First-principles data

[SevenNet-0 (machine-learned potential)] triclinic Al₂CrS₄ (space group P1̄, #2) (remark: doubtful): atomic volume = 17 Å³ per atom
[rVV10] monoclinic Sn₆H₁₈F₂N₂Pd (space group C2/m, #12) (remark: doubtful): hole conductivity effective mass (directional harmonic mean) = 8.550 m₀
[r²SCAN] MgGeN2 (space group R-3m), +0.5% uniaxial strain along [1-100]: strain energy per atom = 0.305 meV atom⁻¹, tension-positive uniaxial stress = 2.052 GPa
[PET-OMAD-S (machine-learned potential)] hexagonal Ru₃Nb (space group P6₃/mmc, #194): atomic volume = 14 Å³ per atom